| Formula | Space group | System | Theory | Magnetic moment [μB/atom] | experiment |
|---|---|---|---|---|---|
| dinickel germanide | P63/mmc, hexagonal | fixed Pt2Ge cell | LAK | 0.3 | - |
| FeCo3 | Pm-3m, cubic | - | DFT-PBE | 1.9 | - |
| FePd3Cu3Al | P-4m2 | +1.6% biaxial strain in the (001) plane | DFT-PBEsol | 0.5 | - |
| MgCd2MnS4 | Pm, monoclinic | applied [100]–[001] shear of +1.8% | DFT-PBE | 0.6 | - |
| FeMnCdPb | P4mm | at 3 GPa | DFT-PBEsol | 1.5 | - |
| Ag3CuCo2Sn2 | P-4m2, tetragonal | - | vdW-DF-cx | 0.2 | - |
| VZrS2Se2 | P-3m1, trigonal | ε_biax = +3% in the (0001) plane | PBE+D3(BJ) | 0.2 | - |
| Nd2VCrO6 | P4/mmm, tetragonal | P = 8 GPa | DFT-r2SCAN | 1.1 | - |
| LaFeNi4 | P-6m2 | - | DFT-PBEsol | 0.6 | - |
| rock salt ferrous oxide | - | ε_biax = +0.5% in the (001) plane | LAK | 2.0 | - |
| γ′-AlNi3 | Pm-3m | on the lattice of MnNi3 | DFT-PBE | 0.1 | unstrained AlNi3 (L12, Pm-3m): saturation moment per atom = 0.0575 μB |
| Cs5Mn3O6 | I-42d, tetragonal | - | PBE+U | 1.0 | - |